* a-InZnO (In:Zn = 1:1), In atom (bonded to 6 O; 3.63 Å from the defect) at interstitial H (charge -1; as H on metal; nearest metals Zn at 1.6 Å, Zn at 1.8 Å, In at 2.6 Å, In at 2.8 Å and Zn at 3.2 Å): DFT (r2SCAN) (remark: not checked against measurements; a learned potential made the glass; usually not the lowest form at this charge; includes a lasting rearrangement of the glass; without the cell's charged background, about 0.2 eV higher per unit of positive charge; with the core hole its sign may differ) initial-state contribution to the In 1s binding energy shift from the average over In atoms in the defect-free film -0.07 eV, initial-state In 1s core-level shift (CLS) from the same atom's binding energy in the pristine structure 0.23 eV
* H2(ads) on Mo3Si(110) with Si termination: RPBE//rev-vdW-DF2 (remark: the same calculation in rev-vdW-DF2 missed its lab check) adsorption energy E_ads (negative = bound) -0.16 eV
* dissociation of adsorbed CCN into C2* and N* on Si-terminated TaSi2(10-12): harmonic transition-state theory on optB88-vdW//rev-vdW-DF2 (remark: the same calculation in rev-vdW-DF2 missed its lab check on barriers; the surface itself rearranges) log10 of the forward rate coefficient in s⁻¹ at 200 °C 0.9, log10 of the forward rate coefficient in s⁻¹ at 300 °C 3.0, log10 of the forward rate coefficient in s⁻¹ at 400 °C 4.5, log10 of the backward rate constant in site⁻¹ s⁻¹ at 300 °C and unit coverages -0.5
* acetic acid molecule adsorbed on the bare (10-10) surface of AlN, non-dissociative adsorption, θ = 1.08 nm⁻²: r²SCAN+rVV10 (remark: at best metastable, as a reacted form is lower in r2SCAN+rVV10) substrate deformation energy E_def,sub 0.64 eV, molecular deformation energy on adsorption 2.74 eV, interaction energy between the distorted adsorbate and distorted surface -5.67 eV, nonlocal correlation contribution to the adsorption energy (dispersion) -0.31 eV
* Al2 Y1 (Fd-3m), randomly distributed Y vacancies, 18% of Y sites, equivalent to 5.9 per 100 total lattice sites, no thermal vibrations, isotropic average: r²SCAN + Kubo-Greenwood on PBEsol geometries (remark: not checked against measurements) residual electrical resistivity 104 μΩ·cm, ratio of residual resistivity ρ_0 to defect content 18 μΩ cm per % of sites
* Ir(EtCp)(cod) adsorbed on Ir(111) precovered with 5.6 NH per nm², 1.61 nm² cell, cod: 1,5-cyclooctadiene: rev-vdW-DF2 (remark: the layer has a lower arrangement that the search missed; the search may have missed a lower arrangement of the layer) longest C-C bond length in the adsorbate 1.54 Å, longest Ir-C bond length in the adsorbate 2.29 Å
* acetylacetonate transfer from adsorbed Al(acac) to the Ru(0001) surface to leave a bare Al adatom, acac: acetylacetonate: r²SCAN+rVV10//rev-vdW-DF2 (remark: this method puts whole depositions too far uphill) reaction energy relative to isolated adsorbed species, without coadsorbate interactions 0.97 eV
* gaseous SiCl3(NHMe)⁻, doublet, anion of: trichloro(methylamino)silane: ωB97X-D3(BJ) maximum Hirshfeld net spin (α − β) at any one chlorine centre 0.18, Hirshfeld spin population on the methylamido ligand 0.04
* gas-phase protolysis MoH2Cp2 + HCOOH → MoH2(HCOO)Cp + CpH: PBE0-D3(BJ)//ωB97X-D3(BJ) (remark: the same calculation in ωB97M-V missed its lab check on transition metals' reaction enthalpies; a ground state's spin is unsure) molar reaction enthalpy Δ_rH at T = 298 K 155.5 kJ/mol
* polar Pca2₁ Hf0.5Zr0.5O2 with anion-site N at 9.38% and charge-compensating O vacancies at 4.69% of the O sites, fully relaxed, single Hf16Zr16O55N6 SQS: DFT-LDA (remark: the polar phase is strongly distorted; a more distorted form of the stress-free polar phase is lower) mean static dielectric constant at fixed strain 26.4, static dielectric tensor component ε_11 at fixed strain, with 1 along the long axis a 22.3, ε_22^S (static) 26.1, static relative permittivity ε_r along the polar c-axis at constant strain 30.6
* e + ScH2(OH) → OH + ScH2+ + 2e (dissociative ionization, gas phase): CCSD(T)//ωB97X-D3(BJ) (remark: not checked against measurements; a ground state's spin is unsure) thermodynamic threshold energy at 0 K 12.55 eV
* aqueous-phase reaction in which peroxyacetic acid oxidizes the Si–H bond of the silicon model cluster Si(SiH3)3–H, concerted oxidation with 3 additional explicit waters, etchant concentration 1 mol L⁻¹: B3LYP-D4/C-PCM (remark: this method missed its lab check; B3LYP-D4 and ωB97M-V disagree, so the saddle may be misplaced) Gibbs free energy at 25 °C of the upper point relative to the lower point (points taken from the ωB97M-V barrier) 102.2 kJ/mol
* GaN (wurtzite), Zn content 16.7% and Ti content 16.7% of cation sites, (0001) film, ε_xx = ε_yy = +2%, single SQS cell (Ga32Zn8Ti8N48): HSE06 on r²SCAN+rVV10 geometries (remark: this method missed its lab check) calculated band gap (counting any defect levels) 2.6 eV
* alpha-quartz SiO2 (P3221), platinum substitutional on silicon (PtSi), ground-state configuration in each charge state: DFT (r2SCAN) (remark: the supercell may bias an open shell's anisotropy; not checked against measurements) lowest principal value of the force dipole tensor at defect charge q = 0 (positive when it dilates the crystal) 1.7 eV, second-largest principal component of the elastic dipole tensor for charge state 0 (positive if the defect expands the lattice) 4.2 eV, maximum eigenvalue of the elastic dipole tensor P_ij for q = 0 (positive = expansive) 13.7 eV
* SiCl* dissociation to Cl* + Si* over Si-terminated Mo5Si3(110): harmonic transition-state theory on optB88-vdW//rev-vdW-DF2 (remark: the same calculation in rev-vdW-DF2 missed its lab check on barriers; the saddle is mainly another motion than the bond's breaking) log10 of the forward rate coefficient in s⁻¹ at 200 °C 2.7, log10 of the forward rate coefficient in s⁻¹ at 300 °C 4.5, log10 of the forward rate coefficient in s⁻¹ at 400 °C 5.7, log10 of the backward rate constant in site⁻¹ s⁻¹ at 300 °C and unit coverages 4.1
* gas-phase dissociation WF5(NHtBu)⁻ → WF5 + NHtBu⁻: ωB97M-V//ωB97X-D3(BJ) (remark: not checked against measurements) reaction energy for dissociation at 0 K 5.17 eV